When a gain peak (mostly the Si-H stretch of SiH3 bonded to Si) in the infrared difference spectrum (after less before, reacting groups only, field normal to the surface, 20 cm-1 line width) of the step SiH4(g) → SiH3* + H* (at the two atoms of one dimer (bare Si and bare Si)) on clean Si0.5Ge0.5(001)-2×1 (cell area 2.5 nm²) is calculated with r²SCAN+rVV10 (remark: not checked against measurements; this method's intensities are noisy on Si and Ge, and weak ones by twofold or more; the product may have lower forms), the IR intensity gain per cell, expressed as a single line of equal peak height is 22 km/mol. When the reaction Mo(CO)6 → Mo(CO)5* + CO at a full inhibitor layer of pyridine (bound by pyridine → pyridine*; 0.9 per nm²) on amorphous Al₂O₃ surface bearing 7.2 OH groups per nm² (surface cell area 1.11 nm², p = 10 Pa) is calculated with transition-state theory on ωB97M-V//r²SCAN+rVV10 (remark: not checked against measurements; one patch of a glass that a learned potential made; the slab has a lower form; with estimated vibrations), the log10 of the site-normalised net rate (s⁻¹) at 150 °C, parallel reactions not considered is -4.1, the log10 of the site-normalised net rate (s⁻¹) at 250 °C, parallel reactions not considered is -3.4 and the log10 of the site-normalised net rate (s⁻¹) at 350 °C, parallel reactions not considered is -2.9. We ran HSE06 on C on Si's site next to Pt on Si's site in diamond cubic Si [Fd-3m] (charge -1, spin 1/2, about Cs symmetry, nucleus: Si with 1 Pt at 2.34 Å and 3 Si at 2.36 to 2.41 Å, 2.34 Å from the atom with the most spin, mean of 2 alike) (remark: rough, as it's sensitive to the k-mesh; the isotropic part lacks core polarization) and found that its isotropic HFCC of ²⁹Si is -26.9 MHz and its anisotropic ²⁹Si hyperfine constant b (A∥ = a + 2b) is -3.95 MHz. We ran PBEsol on the O atom at the [1-210]-axis symmetric tilt grain boundary on the (10-13) plane of hcp Ru (Γ = 1/0.67 atoms/nm²) (remark: the same calculation in r2SCAN missed its lab check) and found that its segregation energy from interstitial solution in bulk ruthenium to the energetically most favourable site (negative if bound) is -1.16 eV.